DFT results

[AM05] K2Na2CuPdS4 (space group Cm, monoclinic) (remark: doubtful: it includes the strain energy of another functional's geometry): alloy formation enthalpy from the Cmc21 parent compounds KNaPdS2 and KNaCuS2 = 1.539 meV per atom